Computed values

Formula  Space group  Method  Remark  top zone-centre optical mode [1/cm]  observed
InGa3As2Sb2  Pm, no. 6  SevenNet-0 (machine-learned potential)  without LO-TO splitting  198  -
ScYAl2O6  I-42m, no. 121  SevenNet-l3i5 (machine-learned potential)  without LO-TO splitting  768  -
rocksalt niobium monocarbide  -  SCAN  without LO-TO splitting  507  zone-centre TO phonon 567 cm⁻¹ (zone-centre optical mode, TO and LO not distinguished)
YZnPb  Imma, no. 74  PBEsol  without LO-TO splitting  226  -